Simulation summary

Crystal, Method, Remark, Ideal work of separation [J/m^2], Wad (capped at 2γ_metal) [J/m^2], Equilibrium contact angle [°]
Sn-terminated orthorhombic perovskite-structured CaSnO₃(010)–Bi(0001) interface, r2SCAN+rVV10, this method failed a lab check: a work of adhesion's change between two substrates, 0.590, 0.586, 28.0